Computed values

Be2SSe (I-42d) (-2% biaxial strain in the (100) plane) was studied in DFT (r2SCAN) (remark: doubtful), where its effective mass of electrons equals 0.35 m_0.
Within rev-vdW-DF2, SnGeSTe (No. 6) (uniaxial strain ∥ [010]: +3%) is found to have an effective mass of electrons of 0.23 m_0.
GeClF3 (No. 36) (3 GPa) was studied in MS0 (remark: doubtful), where its harmonic mean of the directional hole effective masses equals 2.947 m_0.
Within RPA@PBEsol, intermetallic MnCoLi2 (No. 123) (remark: doubtful: it includes the strain energy of another functional's geometry) is found to have a formation enthalpy of 0.31 eV/atom.
Within DFT (PBEsol), Ag2CaGeS2Se2 (No. 42) is found to have a formation enthalpy of -0.64 eV/atom.
YAlPAs (No. 8) (cell parameters taken from SbAlPAs) was studied in DFT (r2SCAN), where its calculated lowest direct band-gap energy E_dir equals 0.575 eV.
Within DFT (PBEsol), In2GeTe4 (No. 119) is found to have a cell volume per atom of 29.5 Å3/atom.
Within hybrid DFT (HSE06), cesium magnesium tin telluride (Cs2MgSnTe4) (No. 121) is found to have a calculated lowest direct band-gap energy E_dir of 2.293 eV and a harmonic mean of the directional hole effective masses of 0.589 m_0.